| Crystal | Space group | Case | Functional | Remark | Result |
|---|---|---|---|---|---|
| Σ51 (1 1 10)[1-10] symmetric tilt grain boundary in bcc W | - | - | PBEsol + Landauer transport | the same calculation in r2SCAN missed its lab check | specific resistance 0.901 fΩ m²; mean electron reflection probability 46.5 %; Landauer conductance per area 0.5160 ×10¹⁵ S/m² |
| polar o-phase (Pca21) Hf$_{0.5}$Zr$_{0.5}$O$_2$ (010) film with 6 layers of metal ions and vacuum on both sides | - | c is the polar axis, cation planes alternate between Hf and Zr, 1×2 surface unit cell, nothing adsorbed | LDA on r2SCAN+rVV10 geometries | not checked against measurements | energy of the crystal that it was cut from relative to the bulk monoclinic (P21/c) phase 43.3 meV per cation |
| TaF5 adsorbed on hydroxylated anatase TiO2(001), with 4.7 terminal OH per nm² | - | coverage 0.78 per nm², intact | r2SCAN+rVV10 | partly dissociated, with a bond stretched by over 18%; the real surface's reconstruction is left out; a bond of the surface opens | deformation energy of the surface 4.29 eV; deformation energy of the adsorbate 3.56 eV; interaction energy of the deformed adsorbate and surface -10.15 eV; nonlocal dispersion term of the adsorption energy -0.44 eV; zero-point energy change on adsorption 0.03 eV; highest harmonic wavenumber of the adsorbate 825 cm-1 |
| the reaction cyclo[CCHCHCHCH]* → CHCHCHCHC* on Ni(111) | - | - | harmonic transition-state theory on optB88-vdW//rev-vdW-DF2 | the same calculation in rev-vdW-DF2 missed its lab check on barriers | log10 of the forward rate constant in s⁻¹ (200 °C) 6.2; log10 of the forward rate constant in s⁻¹ (300 °C) 7.4; log10 of the forward rate constant in s⁻¹ (400 °C) 8.2; log10 of the backward rate constant in s⁻¹ (300 °C) 5.2 |
| isolated Tc⁰–I⁰ atom pair | - | in the lowest electronic state located | scalar-relativistic r2SCAN | - | highest occupied orbital energy (1.4 Å apart) -4.67 eV; highest occupied orbital energy (1.5 Å apart) -4.45 eV; highest occupied orbital energy (1.6 Å apart) -4.42 eV; highest occupied orbital energy (1.8 Å apart) -4.58 eV; highest occupied orbital energy (2 Å apart) -4.34 eV; highest occupied orbital energy (2.2 Å apart) -4.23 eV |
| fluorinated m-HfO$_2$($\bar{1}$11) at a coverage of 18.3 F atoms nm⁻² | - | C atom (bonded to 3 F and C; one of 2 alike) of intact adsorbed hexafluoroacetylacetone (enol), θ = 0.76 nm⁻² | r2SCAN+rVV10 | the surface is metastable, as it has a lower form; a bond of the surface opens | shortest bond length C-F 1.32 Å; longest bond length C-F 1.34 Å; bond length C-C 1.55 Å; height above the adsorbate-free surface's top heavy atom 1.8 Å |
| gaseous Mo(NtBu)(OH) | - | name: (tert-butylimido)(hydroxo)molybdenum | r2SCAN-D4//ωB97X-D3(BJ) | not checked against measurements | vertical ionization energy 7.58 eV; adiabatic ionization energy 6.92 eV; vertical electron affinity 0.48 eV; adiabatic electron affinity 0.56 eV; anion vertical detachment energy 0.54 eV |
| zinc-blende ZnSe | F-43m | Ag on Zn's site, with the pure elements as reservoirs | HSE06 | not checked against measurements | formation energy with Fermi level in mid gap 1.81 eV; most stable charge with Fermi level in mid gap -1 e; formation energy with Fermi level at valence band top (charge 0) 2.54 eV; formation energy with Fermi level at valence band top (charge -1) 3.02 eV |